Simulation summary

formula & symmetry & case & theory & result \\
\hline
Hf$_{3}$VMn$_{8}$ & P3m1, No. 156 & - & r2SCAN & formation energy from the elements -0.1 eV/atom \\
Cs2Li3GaO4 & Ibam & element: Li & r2SCAN & decrease in cell volume on removing the least strongly bound Li atom 3.3 Å³; ΔM$_{tot}$ of the cell on removal of one Li atom 1 Bohr magnetons \\